DFT results

reactant complex of the gas-phase abstraction Ru(C2H5)Cp(CO)2 + Br → Ru(CH3CH)Cp(CO)2 + HBr, S = 1/2 by ωB97X-D3(BJ) -> entropy at 298 K and 1 bar relative to the separated reactants -125.2 J/(mol K), Ru-Br distance (additional bond between the two reactants) 2.92 Å, Ru-Br Mayer bond order (additional bond between the two reactants) 0.55, total Hirshfeld charge on the first reactant's atoms 0.34 e, net spin population on the first reactant's atoms 0.59
reactant complex (RC) of the protolysis Ta(OH)₂Br₃(g) + H₂O(g) → Ta(OH)₃Br₂(g) + HBr(g), spin singlet by ωB97X-D3(BJ) -> entropy at 298 K and 1 bar relative to the separated reactants -125.9 J/(mol K), total Hirshfeld charge on the first reactant's atoms -0.20 e
product complex of the gas-phase abstraction Co(acac)2 + NH2 → Co(CH3C(O)CHC(CH2)O)(acac) + NH3, quintet; acac: acetylacetonate by ωB97X-D3(BJ) -> entropy at 298 K and 1 bar relative to the separated reactants -120.7 J/(mol K), Co-N distance (additional bond between the two reactants) 2.13 Å, Co-N Mayer bond order (additional bond between the two reactants) 0.37, total Hirshfeld charge on the first reactant's atoms -0.09 e, net spin population on the first reactant's atoms 3.95
pre-reaction complex of the gas-phase ligand exchange InH₂(CH₃) + BH₃ → InH₃ + BH₂CH₃, spin singlet by ωB97X-D3(BJ) -> entropy at 298 K and 1 bar relative to the separated reactants -142.7 J/(mol K), In-B distance (additional bond between the two reactants) 2.40 Å, In-B Mayer bond order (additional bond between the two reactants) 0.34, H-B distance (additional bond between the two reactants) 1.28 Å, H-B Mayer bond order (additional bond between the two reactants) 0.63, total Hirshfeld charge on the first reactant's atoms 0.29 e
complex of Al(SiCl₃)(CH₃)Cl with SiCl₃CH₃ resulting from gas-phase silyl group transfer between Al(CH₃)₂Cl and Si₂Cl₆, spin singlet by ωB97X-D3(BJ) -> entropy at 298 K and 1 bar relative to the separated reactants -172.7 J/(mol K), Al-Cl distance (additional bond between the two reactants) 2.50 Å, Al-Cl Mayer bond order (additional bond between the two reactants) 0.38, total Hirshfeld charge on the first reactant's atoms -0.06 e
encounter complex of GaF₃ and (CH₃)₂NNH₂ in the gas-phase protolysis yielding Ga(CH₃N(CH₃)NH)F₂ and HF, spin singlet by ωB97X-D3(BJ) -> entropy at 298 K and 1 bar relative to the separated reactants -169.2 J/(mol K), total Hirshfeld charge on the first reactant's atoms -0.39 e
the product complex of the gas-phase oxygen transfer IrCp + N2O → IrOCp + N2, triplet by ωB97X-D3(BJ) -> entropy at 298 K and 1 bar relative to the separated reactants -154.9 J/(mol K), Ir-N distance (shorter additional bond between the two reactants) 1.98 Å, Ir-N Mayer bond order (shorter additional bond between the two reactants) 0.67, Ir-N distance (longer additional bond between the two reactants) 3.08 Å, Ir-N Mayer bond order (longer additional bond between the two reactants) 0.13, total Hirshfeld charge on the first reactant's atoms 0.23 e
reactant complex of the gas-phase protolysis Ir(hfac)(CO)2 + HCOOH → Ir(HCOO)(CO)2 + Hhfac, singlet; Hhfac: hexafluoroacetylacetone (enol), hfac: hexafluoroacetylacetonate by ωB97X-D3(BJ) -> entropy at 298 K and 1 bar relative to the separated reactants -166.4 J/(mol K), total Hirshfeld charge on the first reactant's atoms -0.15 e
reactant complex of the gas-phase protolysis Rh(hfac)(CO)2 + (CH3)3CNH2 → Rh((CH3)3CNH)(CO)2 + Hhfac, singlet; Hhfac: hexafluoroacetylacetone (enol), hfac: hexafluoroacetylacetonate by ωB97X-D3(BJ) -> entropy at 298 K and 1 bar relative to the separated reactants -177.9 J/(mol K), total Hirshfeld charge on the first reactant's atoms -0.22 e
reactant complex (RC) of the protolysis Hf(NH₂)I₃(g) + NH₃(g) → Hf(NH₂)₂I₂(g) + HI(g), spin singlet by ωB97X-D3(BJ) -> entropy at 298 K and 1 bar relative to the separated reactants -168.1 J/(mol K), total Hirshfeld charge on the first reactant's atoms -0.25 e
post-reactive complex in the gas-phase reaction of RuClF₄ with HCl to give RuCl₂F₃ and HF, quartet state by ωB97X-D3(BJ) -> entropy at 298 K and 1 bar relative to the separated reactants -125.5 J/(mol K), total Hirshfeld charge on the first reactant's atoms -0.12 e, net spin population on the first reactant's atoms 2.76
intermediate of the gas-phase abstraction MoO2Cl2 + GeH3 → MoO2Cl + GeH3Cl, multiplicity 2, with the old bond retained and the new bond formed by ωB97X-D3(BJ) -> entropy at 298 K and 1 bar relative to the separated reactants -139.1 J/(mol K), total Hirshfeld charge on the first reactant's atoms -0.29 e, net spin population on the first reactant's atoms 0.97
reactant complex of the gas-phase oxidative addition Ru(chd)(CO)2 + PH3 → RuH(PH2)(chd)(CO)2, singlet; chd: 1,3-cyclohexadiene by ωB97X-D3(BJ) -> entropy at 298 K and 1 bar relative to the separated reactants -158.4 J/(mol K), total Hirshfeld charge on the first reactant's atoms -0.14 e
reactant complex of the gas-phase protolysis Al(CH3CH(CH3)O)(CH3)2 + HBr → Al(CH3)2Br + CH3CH(CH3)OH, spin singlet by ωB97X-D3(BJ) -> entropy at 298 K and 1 bar relative to the separated reactants -144.8 J/(mol K), total Hirshfeld charge on the first reactant's atoms 0.12 e
the reactant complex of the gas-phase abstraction Ni(tmeda)Cl2 + Cl → Ni(CH3N(CH3)CH2CHN(CH3)CH3)Cl2 + HCl, doublet; tmeda: tetramethylethylenediamine by ωB97X-D3(BJ) (remark: spin-contaminated) -> entropy at 298 K and 1 bar relative to the separated reactants -151.3 J/(mol K), Ni-Cl distance (additional bond between the two reactants) 2.20 Å, Ni-Cl Mayer bond order (additional bond between the two reactants) 0.83, total Hirshfeld charge on the first reactant's atoms 0.25 e, net spin population on the first reactant's atoms 1.01
reactant complex (RC) of the protolysis InCl₂I(g) + HI(g) → InClI₂(g) + HCl(g), spin singlet by ωB97X-D3(BJ) -> entropy at 298 K and 1 bar relative to the separated reactants -116.3 J/(mol K), total Hirshfeld charge on the first reactant's atoms -0.27 e
intermediate species in the vapor-phase ligand exchange of HfHI₃ with BH₃ producing HfH₂I₂ and BH₂I, on the singlet surface, new bonds made with the old ones still present by ωB97X-D3(BJ) -> entropy at 298 K and 1 bar relative to the separated reactants -150.2 J/(mol K), Hf-B distance (additional bond between the two reactants) 2.41 Å, Hf-B Mayer bond order (additional bond between the two reactants) 0.37, Hf-H distance (additional bond between the two reactants) 2.15 Å, Hf-H Mayer bond order (additional bond between the two reactants) 0.24, total Hirshfeld charge on the first reactant's atoms 0.12 e
complex of WO₂(CH₃)Cl with Ga(CH₃)₂Cl formed when WO₂Cl₂ and Ga(CH₃)₃ exchange ligands in the gas phase, spin singlet by ωB97X-D3(BJ) -> entropy at 298 K and 1 bar relative to the separated reactants -174.2 J/(mol K), O-Ga distance (additional bond between the two reactants) 2.01 Å, O-Ga Mayer bond order (additional bond between the two reactants) 0.45, total Hirshfeld charge on the first reactant's atoms -0.15 e
reactant complex of the gas-phase oxidative addition Cu(hfac) + HCl → CuH(hfac)Cl, singlet; hfac: hexafluoroacetylacetonate by ωB97X-D3(BJ) -> entropy at 298 K and 1 bar relative to the separated reactants -123.5 J/(mol K), total Hirshfeld charge on the first reactant's atoms -0.18 e
reactant complex of the gas-phase abstraction Al(CH3CH(CH3)O)(CH3)2 + Br → Al(CH3CH(CH2)O)(CH3)2 + HBr, S = 1/2 by ωB97X-D3(BJ) -> entropy at 298 K and 1 bar relative to the separated reactants -118.8 J/(mol K), Al-Br distance (additional bond between the two reactants) 2.28 Å, Al-Br Mayer bond order (additional bond between the two reactants) 1.07, total Hirshfeld charge on the first reactant's atoms 0.23 e, net spin population on the first reactant's atoms 0.96
the reactant complex of the gas-phase oxidative addition Rh(hfac)(CO) + CH3CH2I → Rh(C2H5)(hfac)I(CO), singlet; hfac: hexafluoroacetylacetonate by ωB97X-D3(BJ) -> entropy at 298 K and 1 bar relative to the separated reactants -168.1 J/(mol K), total Hirshfeld charge on the first reactant's atoms -0.25 e
the reactant complex of the gas-phase protolysis NbH3Cp2 + HCl → NbH2Cp2Cl + H2, singlet by ωB97X-D3(BJ) -> entropy at 298 K and 1 bar relative to the separated reactants -127.9 J/(mol K), total Hirshfeld charge on the first reactant's atoms 0.07 e
the reactant complex of the gas-phase insertion Pt(CH3)2(cod) + SiHCl → Pt(SiHClCH3)(CH3)(cod), singlet; cod: 1,5-cyclooctadiene by ωB97X-D3(BJ) -> entropy at 298 K and 1 bar relative to the separated reactants -174.1 J/(mol K), total Hirshfeld charge on the first reactant's atoms 0.24 e
an intermediate of the gas-phase oxidative addition Pt(CH3)2 + SiHCl3 → PtH(SiCl3)(CH3)2, singlet, with both the old and the new bonds by ωB97X-D3(BJ) -> entropy at 298 K and 1 bar relative to the separated reactants -164.7 J/(mol K), Pt-Cl distance (additional bond between the two reactants) 2.65 Å, Pt-Cl Mayer bond order (additional bond between the two reactants) 0.20, total Hirshfeld charge on the first reactant's atoms 0.00 e
the product complex of the gas-phase abstraction Ta(CH3)3Cl2 + CF3 → Ta(CH2)(CH3)2Cl2 + CHF3, doublet by ωB97X-D3(BJ) -> entropy at 298 K and 1 bar relative to the separated reactants -125.0 J/(mol K), total Hirshfeld charge on the first reactant's atoms 0.05 e, net spin population on the first reactant's atoms 1.00
complex of RhBrCl₂ with BBr₂Cl formed when RhCl₃ and BBr₃ exchange ligands in the gas phase, spin singlet by ωB97X-D3(BJ) (remark: a ground state's spin is unsure) -> entropy at 298 K and 1 bar relative to the separated reactants -186.7 J/(mol K)